Computed values

Formula	Space group	System	Theory	Remark	Result
PdAuZn	Cm	-2.25% biaxial strain in the (001) plane	HSEsol	-	density of states within about 0.2 eV of the Fermi level 0.197 states/eV per atom; energy relative to the unstrained cell 11.73 meV/atom; mean in-plane stress, positive in tension -5.527 GPa
ζ′-Au5Sn	-	at 20 GPa	vdW-DF-cx	-	density of states within about 0.2 eV of the Fermi level 0.242 states/eV per atom
Sc2AlSi2	P4/mbm, #127	-	HSE06 hybrid DFT	doubtful	density of states within about 0.2 eV of the Fermi level 0.249 states/eV per atom
In2Mg	I4/mcm, #140	-	r2SCAN meta-GGA	-	density of states within about 0.2 eV of the Fermi level 0.399 states/eV per atom; Drude plasma energy (mean over directions) 8.152 eV; Drude plasma energy (in the basal plane) 8.008 eV; Drude plasma energy (along c) 8.432 eV; resistivity times mean free path, ρλ (mean over directions) 9.612 10⁻¹⁶ Ω m²; resistivity times mean free path, ρλ (in the basal plane) 10.01 10⁻¹⁶ Ω m²
SrLuZn2Ga2	P-3m1	-	DFT (PBEsol)	-	density of states within about 0.2 eV of the Fermi level 0.404 states/eV per atom; shear modulus (Hill average) 43.35 GPa; Young's modulus (Hill average) 104.7 GPa; elastic constant C11 149.1 GPa; elastic constant C12 28.82 GPa; elastic constant C13 29.07 GPa
HfSnSe2Te2	P-3m1, #164	-1.2% uniaxial strain along [0001]	HSE06+D3(BJ)	-	density of states within about 0.2 eV of the Fermi level 0.123 states/eV per atom
AgAl5	Pmmm, #47	-	DFT-LDA	doubtful	density of states within about 0.2 eV of the Fermi level 0.327 states/eV per atom
Sc3PdC	I4/mcm, #140	-	SCAN+rVV10	-	density of states within about 0.2 eV of the Fermi level 0.945 states/eV per atom
C11b Cr2Al	-	-1% uniaxial strain along [100]	SCAN	-	density of states within about 0.2 eV of the Fermi level 0.715 states/eV per atom; mean Fermi velocity 3.285 10⁵ m/s; energy relative to the unstrained cell 1.331 meV/atom; uniaxial stress, positive in tension -3.302 GPa
V2Pt3	I4/mmm, #139	-	optB86b-vdW	-	density of states within about 0.2 eV of the Fermi level 0.703 states/eV per atom
Au4AgSn3	Pmm2, #25	+2% uniaxial strain along [001]	optB88-vdW	doubtful: it relaxed to a cell whose proportions differ from the given one's by over 8%	density of states within about 0.2 eV of the Fermi level 0.377 states/eV per atom; energy relative to the unstrained cell 0.299 meV/atom; uniaxial stress, positive in tension 0.117 GPa
Sr2CuZnO4	P4/mmm, #123	+2% biaxial strain in the (001) plane	r2SCAN meta-GGA	-	density of states within about 0.2 eV of the Fermi level 0.092 states/eV per atom; energy relative to the unstrained cell 8.086 meV/atom; mean in-plane stress, positive in tension 3.923 GPa
In3Al2N3P2	R3m, #160	-	AM05	-	density of states within about 0.2 eV of the Fermi level 0.064 states/eV per atom
LiBaInBi2	I-4m2, #119	-	r2SCAN meta-GGA	-	density of states within about 0.2 eV of the Fermi level 0.031 states/eV per atom
Pd3In2Ge	P6/mmm, #191	-	OFR2	-	density of states within about 0.2 eV of the Fermi level 0.535 states/eV per atom
Zr2CrMn2Fe	C2/m, #12	-	rVV10	doubtful	density of states within about 0.2 eV of the Fermi level 0.893 states/eV per atom; spin polarisation near the Fermi level 11.37 %; largest spin moment on one atom 1.823 μB